1. C$_{8}$H$_{12}$CuN$_{6}$O$_{6}$ (space group P-1, #2): r2SCAN+rVV10 average Bader volume of Cu 10.2 Å^3, average Bader volume of C 8.2 Å^3, average Bader volume of O 15.6 Å^3, average Bader volume of N 15.7 Å^3, average Bader volume of H 4.1 Å^3
2. NiCoTe$_{2}$ (space group Ibam, #72): r2SCAN+rVV10 average Bader volume of Ni 13.0 Å^3, average Bader volume of Co 12.8 Å^3, average Bader volume of Te 30.1 Å^3
3. GeSiO4 (space group I-4): DFT (r2SCAN) average Bader volume of Ge 7.7 Å^3, average Bader volume of Si 2.8 Å^3, average Bader volume of O 18.9 Å^3
4. PrPdSb$_{2}$ (space group P4/nmm, #129): r2SCAN+rVV10 average Bader volume of Pr 21.1 Å^3, average Bader volume of Pd 19.4 Å^3, average Bader volume of Sb 29.5 Å^3
5. IrF$_{4}$ (space group P2$_{1}$2$_{1}$2$_{1}$, #19): DFT (r2SCAN) average Bader volume of Ir 12.2 Å^3, average Bader volume of F 12.6 Å^3
6. CsDyZnSe3 (space group Cmcm): r2SCAN+rVV10 average Bader volume of Cs 37.3 Å^3, average Bader volume of Dy 16.1 Å^3, average Bader volume of Zn 14.2 Å^3, average Bader volume of Se 36.4 Å^3
7. C$_{13}$H$_{9}$ClN$_{2}$O$_{2}$S (space group P-1, #2): r2SCAN+rVV10 average Bader volume of C 10.4 Å^3, average Bader volume of H 5.8 Å^3, average Bader volume of O 18.5 Å^3, average Bader volume of N 15.3 Å^3, average Bader volume of S 5.8 Å^3, average Bader volume of Cl 29.7 Å^3
8. Heusler Fe$_{2}$CrSi: DFT (r2SCAN) average Bader volume of Fe 11.2 Å^3, average Bader volume of Cr 8.9 Å^3, average Bader volume of Si 11.5 Å^3
9. BaMgZnSi$_{2}$ (space group I-4m2, #119): DFT (r2SCAN) average Bader volume of Ba 25.9 Å^3, average Bader volume of Mg 6.8 Å^3, average Bader volume of Zn 18.6 Å^3, average Bader volume of Si 29.5 Å^3
10. CuGaI2Br2 (space group P1): r2SCAN+rVV10 average Bader volume of Cu 16.2 Å^3, average Bader volume of Ga 14.2 Å^3, average Bader volume of I 43.7 Å^3, average Bader volume of Br 36.5 Å^3
11. SrAgAu2Ga2 (space group P-3m1): DFT (r2SCAN) average Bader volume of Sr 19.7 Å^3, average Bader volume of Ag 17.6 Å^3, average Bader volume of Au 27.1 Å^3, average Bader volume of Ga 17.6 Å^3
12. Ba$_{2}$CuSi (space group R3m, #160): r2SCAN+rVV10 average Bader volume of Ba 47.6 Å^3, average Bader volume of Cu 20.4 Å^3, average Bader volume of Si 28.8 Å^3
13. Pd$_{5}$Pt$_{6}$Al (space group Immm, #71): DFT (r2SCAN) average Bader volume of Pd 14.2 Å^3, average Bader volume of Pt 17.1 Å^3, average Bader volume of Al 5.2 Å^3
14. Y$_{2}$Pt$_{4}$Ga$_{3}$ (space group Cmce, #64): DFT (r2SCAN) average Bader volume of Y 14.5 Å^3, average Bader volume of Pt 23.1 Å^3, average Bader volume of Ga 13.0 Å^3
15. Ca$_{2}$AlRuO$_{6}$ (space group C2/m, #12): DFT (r2SCAN) average Bader volume of Ca 11.2 Å^3, average Bader volume of Al 3.1 Å^3, average Bader volume of Ru 9.5 Å^3, average Bader volume of O 12.0 Å^3
16. Y$_{6}$SnTe$_{2}$Se$_{3}$ (space group C2/m, #12): r2SCAN+rVV10 average Bader volume of Y 16.7 Å^3, average Bader volume of Sn 40.3 Å^3, average Bader volume of Te 39.6 Å^3, average Bader volume of Se 32.5 Å^3